Calculated properties

Formula	Space group	Case	Theory	Result
Sc₃AlO	Pm-3m	-	r²SCAN-L	D(E) averaged from about 0.2 eV below to about 0.2 eV above E_F 0.685 states/eV per atom
YScO₄	Cm	+0.5% biaxial strain in the (001) plane	rSCAN	electron effective mass 1.60 m₀
Sn3Zn4S3Se4	R3m	-	vdW-DF-cx	theoretical band gap E_g 0.0 eV
BaCu2O3	Cmmm	-0.5% biaxial strain in the (001) plane	r2SCAN	atomic volume 15 Å³ per atom